| formula | space group | theory | remark | intrinsic carrier density at 600 K [cm^-3] | intrinsic carrier density at 900 K [cm^-3] |
|---|---|---|---|---|---|
| Ag2 B1 In1 Se4 | No. 82 | r²SCAN + SOC | The undoped crystal's own electrons and holes change the coefficient by 10 μV/K or more up to 10¹⁸ per cm³ at 900 K, and the second set's often at heavier doping and lower temperature too. Those values hang on the gap, and on giving electrons and holes the same relaxation time. r2SCAN usually makes a gap too narrow. HSE06 gives these bands a gap of 1.51 eV | 3.8e+15 | 1.6e+17 |